First-principles data

Within r2SCAN+U, ZnCo7B16O32 in #5 is found to have a calculated band gap of 3.2 eV.
Within DFT-HSE06, Ti5Nb2O14 in P42/mnm is found to have a calculated band gap of 0.1 eV.
Within DFT-HSE06, PtVO4 in I41md is found to have a calculated band gap of 2.1 eV.
normal spinel magnesium gallate was studied in DD-r2SCANH with spin-orbit coupling, where its calculated band gap equals 6.7 eV.